First-principles data

Calculations on B6S (R-3m, #166) with the RPA on two polymorphs (on r²SCAN's orbitals) yield a ΔE_RPA (this structure minus the other) of 36 meV per atom.

Calculations on hexagonal Ni2P with the RPA on two polymorphs (on r²SCAN's orbitals) yield a ΔE_RPA (this structure minus the other) of -39 meV per atom.

Calculations on B2Be (F-43m, #216) with the RPA on two polymorphs (on r²SCAN's orbitals) yield a ΔE_RPA (this structure minus the other) of 91 meV per atom.

Calculations on alpha-AlH4Li with the RPA on two polymorphs (on r²SCAN's orbitals) yield a ΔE_RPA (this structure minus the other) of 11 meV per atom.